crystal	system	theory	remark	standard deviation σ of the entire In, Ga and H hyperfine pattern in ESR [mT]	rms EPR linewidth ΔB_rms (whole pattern, In, Ga and H hyperfine structure, top-contributing nucleus left out) [mT]	spin participation number divided by the number of atoms in the cell (N ≈ 170)
amorphous In-Ga-Zn-O (In:Ga:Zn = 1:2:1)	interstitial H (charge 0; as H on metal; nearest metals Zn at 1.7 Å, Zn at 2.6 Å, Ga at 2.9 Å, Ga at 3.2 Å and Zn at 3.3 Å)	r2SCAN	not checked against measurements; a learned potential made the glass; the structure isn't a minimum in HSE06; this form is never the stable one in HSE06	17.2	2.6	0.026
amorphous In-Ga-Zn-O (In:Ga:Zn = 2:3:1)	O vacancy (charge +1; the missing O was bonded to 1 In, 1 Ga and 1 Zn; nearest metals Ga at 1.7 Å, Zn at 2.0 Å, In at 2.1 Å, In at 3.2 Å and Zn at 3.5 Å)	LAK on r2SCAN geometries	not checked against measurements; a learned potential made the glass; this form is never the stable one in HSE06	574.1	22.0	0.028